[hybrid DFT (HSE06)] TmOF (R-3m) (remark: 4f levels left out): computed band gap Eg = 7.03 eV
[hybrid DFT (HSE06)] MnLiP (P4/nmm): largest atomic magnetic moment = 4.17 Bohr magnetons, saturation magnetisation μ_0M_s = 0.00 T, ferromagnetic stabilization energy relative to the lowest competing magnetic order = -365 meV per magnetic atom
[r²SCAN with spin-orbit coupling] WTiBaO6 (P6_322): valence-band-edge spin splitting calculated with r²SCAN = 1 meV, r2SCAN Rashba coefficient αR at the valence band maximum = 0.06 eV Å, proportion of spin along one axis at the top of the valence band (r2SCAN meta-GGA) = 50 %, r2SCAN spin splitting at the conduction band minimum = 0.000 meV, valley splitting at the valence band maximum (r2SCAN) = 0.000 meV
[r²SCANh] Ac2FeCrO6 (R-3): computed band gap Eg = 2.66 eV